DFT results

We ran HSE06 hybrid DFT on the (100) facet of AsGeNb [P4/nmm] (5.3 Å film) and found that its computed E$_{gap}$ is 0.00 eV. When the (100) facet of CuIr$_2$Mg$_3$ [Cmmm] (8.6 Å film) is calculated with HSE06 hybrid DFT, the computed E$_{gap}$ is 0.00 eV. We ran N12 on the (11$\bar{2}$0) facet of AlInSc [P$\bar{6}$m2] (13.9 Å film) and found that its computed E$_{gap}$ is 0.00 eV. We ran HSE06 hybrid DFT on a slab cut parallel to the (100) plane of AgAlO$_2$ (silver aluminate) (about 11 Å thick, with Au for the outermost Ag) and found that its computed E$_{gap}$ is 2.98 eV. When the (100) facet of Ag$_2$S$_3$Si [Cmc2$_1$] (17.1 Å film) is calculated with HLE17, the computed E$_{gap}$ is 2.46 eV. We ran r²SCAN+D3(BJ) on a nanosheet of S$_2$Se$_2$TiZr [P2/m] (2 layers) (remark: doubtful: the gap is so narrow that the bands may be crossed or inverted) and found that its computed E$_{gap}$ is 0.11 eV. When the (11-20) surface of YRh2PdGa4 [R-3m] (10.5 Å film) is calculated with HSE12s, the computed E$_{gap}$ is 0.00 eV. We ran rVV10 on CaTlTeI [R3m] and found that its computed E$_{gap}$ is 1.90 eV. We ran HSEsol on the (110) facet of MnMoTa$_2$ [P4/mmm] (11.0 Å film) and found that its computed E$_{gap}$ is 0.00 eV. When MgPb$_2$Se$_5$Sn$_2$ [Imm2] is calculated with HSE06 hybrid DFT, the computed E$_{gap}$ is 0.41 eV. We ran HSE03 on the (001) facet of NbRh [P2/m] (18.0 Å film) and found that its computed E$_{gap}$ is 0.00 eV. In experiments on bulk NbRh (L1_0, P4/mmm), the band gap is 0 eV (a metal, no gap). When the (10$\bar{1}$0) facet of Au$_3$CuPd$_2$Sn$_6$ [P$\bar{3}$m1] (10.9 Å film) is calculated with DFT (PBEsol), the computed E$_{gap}$ is 0.00 eV. We ran HSE06 hybrid DFT on the (001) facet of Cu$_4$Pd$_4$Pt [I4/mmm] (5.6 Å film) and found that its computed E$_{gap}$ is 0.00 eV. When the (11-20) surface of CoAu2CuSn4 [P3m1] (8.2 Å film) is calculated with r²SCAN+rVV10, the computed E$_{gap}$ is 0.00 eV. When the (100) facet of BaIn$_2$Te$_4$ [I422] (8.5 Å film) is calculated with DFT (PBEsol), the computed E$_{gap}$ is 1.46 eV. We ran r²SCAN+D3(BJ)-ATM on the (100) facet of Ca$_2$Cu$_2$Ga [Immm] (8.5 Å film) and found that its computed E$_{gap}$ is 0.00 eV. We ran HSE06 hybrid DFT on the (001) facet of AlAu$_5$Pd$_6$ [Immm] (18.7 Å film) and found that its computed E$_{gap}$ is 0.00 eV. We ran HISS on the (001) surface of BaTiO3 [C2/c] (5.9 Å film) and found that its computed E$_{gap}$ is 5.67 eV. Measurements on bulk BaTiO3 (tetragonal, P4mm) find a band gap of 3.3 eV. We ran vdW-DF2 on the (11$\bar{2}$0) facet of IrO$_3$ (iridium trioxide) [R$\bar{3}$c] (7.2 Å film) and found that its computed E$_{gap}$ is 0.00 eV. We ran SCAN+rVV10 on Y3Ag2Ga [P4/mmm] and found that its computed E$_{gap}$ is 0.00 eV. We ran HSE12s on the (010) facet of AsBi$_3$Se$_3$ [P2$_1$/m] (10.5 Å film) and found that its computed E$_{gap}$ is 0.42 eV. We ran HSE06 hybrid DFT on the (110) facet of Ba$_3$O [Cmme] (6.0 Å film) and found that its computed E$_{gap}$ is 0.00 eV. When a (10-10) film of Hf2AlB6 (about 9 Å thick ({11-20} on the underlying hexagonal axes)) is calculated with HSE06 hybrid DFT, the computed E$_{gap}$ is 0.00 eV. We ran DFT (PBEsol) on the (001) facet of Ni$_4$Pt$_5$ [C2/m] (15.1 Å film) and found that its computed E$_{gap}$ is 0.00 eV. When B$_3$V [C2/m] is calculated with HSE06 hybrid DFT, the computed E$_{gap}$ is 0.00 eV. When a nanosheet of Hf$_2$S$_2$Se$_4$Zr [C2/m] (1 layer) is calculated with GLLB-SC, the computed E$_{gap}$ is 1.51 eV. We ran vdW-DF3-opt2 on the (10$\bar{1}$0) facet of Pt$_3$Sc$_2$Sn [P$\bar{3}$m1] (8.0 Å film) and found that its computed E$_{gap}$ is 0.00 eV. When the (10$\bar{1}$0) facet of NiPtY [P$\bar{6}$2m] (17.6 Å film) is calculated with r²SCAN+rVV10, the computed E$_{gap}$ is 0.00 eV. We ran r2SCAN meta-GGA on the (110) facet of CuPt$_4$ [I4/m] (12.9 Å film) and found that its computed E$_{gap}$ is 0.00 eV. When BaPdAlSi2 [I-4m2] is calculated with HSE06 hybrid DFT, the computed E$_{gap}$ is 0.00 eV. When the (11$\bar{2}$0) facet of Mg$_2$NiO$_3$ [P$\bar{3}$m1] (7.5 Å film) is calculated with HISS, the computed E$_{gap}$ is 3.28 eV. We ran HSE12s on the (10$\bar{1}$0) facet of Al$_2$Co$_3$Mo$_3$ [R32] (8.0 Å film) and found that its computed E$_{gap}$ is 0.00 eV.